Computed values

When orthorhombic chlorine nitrate (P2_12_12_1) is calculated with HSE06+D3, the formation energy is -0.07 eV/atom. We ran PBE on tetragonal CsPtPS4 (I4/mcm) and found that its formation energy is -0.67 eV/atom. When YCo4B3C (P21/m) is calculated with PBE, the formation energy is -0.37 eV/atom. We ran HSE06 on tetragonal La3MnPO3Te (P4/nmm) and found that its formation energy is -2.72 eV/atom. When cubic PdHg (P2_13) is calculated with r2SCAN, the formation energy is -0.15 eV/atom. Experiment gives PdHg (P4/mmm) a formation enthalpy of -11.3 kcal/mol. When rhombohedral boron monosulfide is calculated with r2SCAN, the formation energy is -0.47 eV/atom. We ran HSE06 on monoclinic Rb2Fe4Se3S3 (Pm) and found that its formation energy is -0.92 eV/atom. When orthorhombic RbAuSe (Pmma) is calculated with r2SCAN+rVV10, the formation energy is -0.81 eV/atom.